[DFT-LDA] CuMn2Se4 [Fd-3m], ferromagnetic alignment: net spin moment = 0.70 μB per atom
[HISS] CsMnBr3 [P63/mmc], +2% biaxial strain in the (0001) plane (remark: not the ground state): net spin moment = 1.00 μB per atom
[DFT-LDA] Fe3Ga4Ru [P4/mmm]: net spin moment = 0.27 μB per atom
[DFT (r2SCAN)] Fe2Mn2Pd3 [Imm2] (remark: doubtful: it relaxed to a cell whose proportions differ from the given one's by over 8%): net spin moment = 2.06 μB per atom